Computed values

At the r2SCAN meta-GGA level, Sb6Sc5Zr5 (No. 38) shows a bulk resistivity times mean free path along the axis where the product is largest of 38.9 ×10⁻¹⁶ Ω m². At the r2SCAN meta-GGA level, Al3NiV12 (No. 47) shows a plasma energy of 2.46 eV, an RMS Fermi velocity of 1.61 ×10⁵ m/s, a λ × ρ_0 of 14.1 ×10⁻¹⁶ Ω m², a minimum plasma frequency of 1.99 eV, a largest principal value of ω_p of 2.70 eV and a resistivity–mean free path product along the best axis of 12.1 ×10⁻¹⁶ Ω m². According to HSE06 hybrid DFT, As4Cs2SnZn3 (No. 21) has a calculated smallest valence-to-conduction band separation at the same k-point of 0.44 eV, a calculated E_g^SOC of 0.33 eV and a calculated lowest direct energy gap with spin–orbit effects of 0.33 eV. According to r2SCAN meta-GGA, MoNi5Pt6 (Immm) has a calculated VBM–CBM gap of 0.00 eV.